When an O atom (in C4H10AlO4; bonded to H and O) of the adsorbed product of the step O-AlMe(OiPr)* + O3 → O-AlMe(OCMe2-OOOH)* (earlier: AlMe2(OiPr) monomer binds at O-H and loses Me as CH4) on α-cristobalite SiO2(101) with 4.9 single silanols per nm² (coverage 0.61 per nm²) is calculated with HSE06 ΔSCF on r²SCAN+rVV10 geometries (remark: its lab check passed, but had no case like this; the product may have lower forms; less sure, as electrons probably drifted into a level that the hole pulls down), the core-level O 1s binding energy (from the vacuum level of the adsorbate-free surface, calibrated to one measured line) is 539.30 eV and the core-level O 1s binding-energy shift (relative to the substrate's own line) is 1.34 eV.
We ran HSE06 ΔSCF on r²SCAN+rVV10 geometries on an O atom (bonded to H and O, and to Hf of the surface; donating an H bond to O) of intact adsorbed H2O2 on HfO2 (amorphous, 6.7 surface OH per nm²) (coverage 0.84 per nm²) (remark: its lab check passed, but had no case like this; one small patch, and a learned potential made the glass; less sure, as electrons probably drifted into a level that the hole pulls down) and found that its core-level O 1s binding energy (from the vacuum level of the adsorbate-free surface, calibrated to one measured line) is 538.33 eV and its core-level O 1s binding-energy shift (relative to the substrate's own line) is 3.98 eV.
We ran r²SCAN ΔSCF on r²SCAN+rVV10 geometries on a surface O atom (bonded to H and Al, and to Ta of the adsorbate; donating an H bond to O; 0.8 Å above the adsorbate-free surface's top heavy atom) beside intact adsorbed TaCl5 on hydroxyl-terminated α-Al2O3(0001) at a bridging OH coverage of 15.3 nm⁻² (coverage 0.73 per nm²) (remark: its lab check passed, but had no case like this; a bond of the surface opens) and found that its core-level O 1s binding energy (from the vacuum level of the adsorbate-free surface, calibrated to one measured line) is 535.85 eV, its core-level O 1s binding-energy shift (relative to the substrate's own line) is 1.61 eV, its initial-state part of the O 1s shift (relative to the substrate's own line) is 1.96 eV and its final-state (screening) part of the O 1s shift (relative to the substrate's own line) is -0.35 eV.